Computed values

[HSE06 ΔSCF on r2SCAN geometries] amorphous In-Zn oxide (In:Zn = 1:2), O atom (of a hydroxyl; neighbours Zn at 1.98 Å (which has 4 O), Zn at 2.07 Å (4 O), Zn at 2.08 Å (4 O); H at 1.003 Å; 1.0 Å from the defect) at interstitial H (charge -1; as a hydroxyl; nearest metals Zn at 2.2 Å, Zn at 2.4 Å, Zn at 2.5 Å, Zn at 2.5 Å and Zn at 2.6 Å) (remark: a learned potential made the glass; it may ionize in a larger cell; metals trap two of the electrons, and in HSE06 such forms are almost never as stable as charge +1; includes a lasting rearrangement of the glass; without the cell's charged background, about 0.2 eV higher per unit of positive charge): core-level O 1s binding-energy shift (relative to its element's mean in the defect-free film) = 1.57 eV
[r2SCAN ΔSCF on HSE06 geometries] HfO2/N-incorporated SiO2 on (001) silicon, O atom (bonded to 2 Si at 1.64 to 1.65 Å with an angle of 142°; 2.0 Å from the defect's centre; at the Si/SiO2 interface at the channel's upper face) at a Si dangling bond (backed by two Si and one O) with added F (charge 0; 0.2 Å into the amorphous SiO2 from the Si/SiO2 interface at the channel's upper face) in a stack (remark: atoms' shifts narrowly missed their lab check; one small model of the interface): core-level O 1s binding-energy shift (relative to the same atom without the defect) = 0.18 eV
[LAK ΔSCF on r2SCAN geometries] amorphous oxide of In and Zn in the atomic ratio 5:1, O atom (of a hydroxyl; neighbours In at 2.23 Å (which has 6 O), In at 2.26 Å (5 O), In at 2.28 Å (5 O); H at 0.984 Å; 0.98 Å from the defect) at interstitial H (charge +1; as a hydroxyl; nearest metals In at 2.4 Å, In at 2.6 Å, Zn at 2.8 Å, In at 2.8 Å and In at 2.8 Å) (remark: a learned potential made the glass; without the cell's charged background, about 0.2 eV higher per unit of positive charge): core-level O 1s binding-energy shift (relative to its element's mean in the defect-free film) = 2.10 eV
[LAK ΔSCF on r2SCAN geometries] amorphous Ga-Zn oxide (Ga:Zn = 5:1), O atom (of a hydroxyl; neighbours Ga at 2.01 Å (which has 5 O), Ga at 2.11 Å (5 O), Zn at 2.19 Å (4 O); H at 0.967 Å; 0.97 Å from the defect) at interstitial H (charge -1; as a hydroxyl; nearest metals Ga at 2.5 Å, Zn at 2.6 Å, Ga at 2.7 Å, Zn at 2.8 Å and Ga at 3.0 Å) (remark: a learned potential made the glass; metals trap two of the electrons; without the cell's charged background, about 0.2 eV higher per unit of positive charge): core-level O 1s binding-energy shift (relative to its element's mean in the defect-free film) = 0.83 eV
[HSE06 ΔSCF on r2SCAN geometries] amorphous In-Ga-Zn oxide (In:Ga:Zn = 1:3:6), O atom (of those within 4 Å) whose 1s level changes most at an O vacancy holding one H (charge +1) (remark: not checked against measurements; a learned potential made the glass; without the cell's charged background, about 0.2 eV higher per unit of positive charge; some sites include a lasting rearrangement of the glass): core-level O 1s binding-energy shift (relative to its element's mean in the defect-free film, mean over the 3 sites where it's bonded to 1 In, 1 Ga and 2 Zn) = 0.45 eV
[r2SCAN ΔSCF on HSE06 geometries] nitrided SiO2 on (001) silicon, added O atom (bonded to 2 Si at 1.62 to 1.64 Å with an angle of 155°; 0.9 Å into the Si from the interface) at a regular Si-Si bond with added O (charge 0; 1.1 Å into the Si from the interface) in a stack (remark: atoms' shifts narrowly missed their lab check; one small model of the interface; includes this model's interface dipole): core-level O 1s binding-energy shift (relative to the mean line inside the amorphous SiO2 without the defect) = -1.41 eV
[r2SCAN ΔSCF] amorphous multicomponent oxide with In, Ga and Zn cations in a mole ratio of 3:2:1, O atom (neighbours In at 2.02 Å (which has 4 O), In at 2.09 Å (5 O), In at 2.16 Å (5 O); 2.61 Å from the defect) at an O vacancy (charge 0; the missing O was bonded to 1 In, 1 Ga and 1 Zn; nearest metals Zn at 1.6 Å, Ga at 1.6 Å, In at 2.2 Å, Ga at 3.2 Å and Ga at 3.7 Å) (remark: not checked against measurements; a learned potential made the glass): core-level O 1s binding-energy shift (relative to its element's mean in the defect-free film) = -0.14 eV
[r2SCAN ΔSCF on HSE06 geometries] Al2O3 on In3GaZn2O8 (both amorphous), O atom (bonded to 1 W at 1.77 Å and 1 Zn at 2.22 Å with an angle of 101°; bonded to the added W; 6.4 Å into the amorphous In3GaZn2O8 from the other interface) at W on In's site with added H (charge +4; 7.1 Å into the amorphous In3GaZn2O8 from the interface) in a stack (remark: atoms' shifts narrowly missed their lab check; one small model of the interface; includes a wider rearrangement of the stack): core-level O 1s binding-energy shift (relative to the mean line inside the amorphous In3GaZn2O8 without the defect) = 1.35 eV
[PBEsol ΔSCF on r2SCAN geometries] 4H-SiC, pair made of a Sc-for-Si substitution and O in an interstitial position, 4H polytype, charge -1, on the Si site with 4 C at 1.88 to 1.89 Å and the C site with 4 Si at 1.89 Å, atom: O with 1 C at 1.41 Å, 1 Si at 1.61 Å and 1 Sc at 2.00 Å, part of the defect (remark: such values missed their lab check; less sure, as charge may have moved towards the hole): core-level O 1s binding-energy shift (relative to O on C's site at charge +2) = -2.25 eV
[HSE06 ΔSCF on r2SCAN geometries] amorphous oxide of In and Zn in the atomic ratio 2:1, O atom (of a hydroxyl; neighbours Zn at 2.11 Å (which has 4 O), In at 2.35 Å (6 O), In at 2.44 Å (6 O); H at 0.972 Å; 0.97 Å from the defect) at interstitial H (charge +1; as a hydroxyl; nearest metals Zn at 2.4 Å, In at 2.8 Å, In at 2.8 Å, In at 2.9 Å and In at 3.2 Å) (remark: a learned potential made the glass; without the cell's charged background, about 0.2 eV higher per unit of positive charge): core-level O 1s binding-energy shift (relative to its element's mean in the defect-free film) = 1.91 eV
[HSE06 ΔSCF on r2SCAN geometries] amorphous oxide of In and Ga in the atomic ratio 1:2, O atom (neighbours Ga at 1.91 Å (which has 4 O), Ga at 1.95 Å (4 O), In at 2.15 Å (5 O); 1.7 Å from the defect) at an O vacancy (charge +2; the missing O was bonded to 1 In and 2 Ga; nearest metals Ga at 1.8 Å, In at 2.1 Å, Ga at 2.6 Å, Ga at 3.2 Å and In at 3.3 Å) (remark: not checked against measurements; a learned potential made the glass; includes a lasting rearrangement of the glass; without the cell's charged background, about 0.2 eV higher per unit of positive charge): core-level O 1s binding-energy shift (relative to its element's mean in the defect-free film) = 0.54 eV
[r2SCAN ΔSCF] α-Al2O3 [R-3c], Zr on Al's site next to Zr on Al's site, charge -2, atom: O with 2 Al at 1.72 to 1.81 Å and 2 Zr at 2.11 to 2.13 Å, 2.1 Å from the defect (remark: such values missed their lab check): core-level O 1s binding-energy shift (relative to the perfect crystal) = -2.08 eV, initial-state part of the O 1s shift (relative to the perfect crystal) = -1.85 eV, final-state (screening) part of the O 1s shift (relative to the perfect crystal) = -0.23 eV
[PBEsol ΔSCF on r2SCAN geometries] amorphous SiO2 between TiN(001) electrodes with 1.7 more O per nm², O atom (bonded to 1 Si at 1.62 Å, 1 Al at 1.82 Å and 1 Ti at 2.23 Å; bonded to the added Al; 2.2 Å into the amorphous SiO2 from the electrode's outer plane) at Al on N's site (2.0 Å into the amorphous SiO2 from the electrode's outer plane) in a stack (remark: atoms' shifts narrowly missed their lab check; one small model of the interface; atoms move off their sites): core-level O 1s binding-energy shift (relative to the same atom without the defect) = 1.13 eV, initial-state part of the O 1s shift (relative to the same atom without the defect) = 0.88 eV, final-state (screening) part of the O 1s shift (relative to the same atom without the defect) = 0.25 eV
[PBEsol ΔSCF on r2SCAN+rVV10 geometries] bare hexagonal La2O3(0001), surface O atom (bonded to O and 3 La; 1.4 Å below the adsorbate-free surface's top heavy atom) beside reacted SF6 (split into F4S (on La) and 2 × F (on La)), coverage 0.83 per nm² (remark: its lab check passed, but had no case like this; the substrate's O line converged slowly; other products may be lower; a little less sure, as it converged slowly): core-level O 1s binding-energy shift (relative to the substrate's own line) = 2.95 eV
[r2SCAN ΔSCF] amorphous oxide of Ga and Zn in the atomic ratio 1:5, O atom (neighbours Zn at 1.89 Å (which has 4 O), Ga at 1.90 Å (5 O), Zn at 1.94 Å (4 O); 3.5 Å from the defect) at an O vacancy (charge 0; the missing O was bonded to 1 Ga and 3 Zn; nearest metals Zn at 1.6 Å, Ga at 1.6 Å, Zn at 2.4 Å, Zn at 2.4 Å and Ga at 3.2 Å) (remark: not checked against measurements; a learned potential made the glass): core-level O 1s binding-energy shift (relative to its element's mean in the defect-free film) = -0.45 eV
[HSE06 ΔSCF] HfO2 on Si(001), O atom (bonded to 3 Hf at 1.95 to 2.78 Å; 2.6 Å from the defect's centre; 7.2 Å into the amorphous HfO2 from the interface) at an O vacancy (charge +2; 5.3 Å into the amorphous HfO2 from the interface) in a stack (remark: atoms' shifts narrowly missed their lab check; one small model of the interface; includes a wider rearrangement of the stack; atoms move off their sites; the defect has rebonded away from its first site; not converged with the cell's size): core-level O 1s binding-energy shift (relative to the same atom without the defect) = 0.67 eV